DFT results

r2SCAN run on V2GaSn (P4/mmm) finished: average volume per atom = 16.8 Å³/atom
r2SCAN+rVV10 run on CuInAlTe4 (P-3m1) finished: magnetic moment per atom = 0.00 μB/atom
r2SCAN run on CaCo2P2 (P4/nmm) (remark: the magnetic order is undecided) finished: magnetic moment per atom = 0.00 μB/atom
r2SCAN run on Mn3SiB (P-6m2), (10-13) facet finished: γ_surf = 1.93 J/m^2
r2SCAN run on monoclinic CuNb2O6 finished: density ρ = 5.58 g cm⁻³, cohesive energy of the solid = 6.17 eV per atom [measured: CuNb2O6 (phase not stated): density = 5.6 g/cm³]
HSE06 run on MgGaAl2ZrN5 (R3m) finished: calculated energy gap = 2.75 eV
r2SCAN+rVV10 run on H6B8O15 (Pc) finished: E_form = -2.10 eV per atom
r2SCAN run on GaSiBO5 (Cmcm) finished: average volume per atom = 9.2 Å³/atom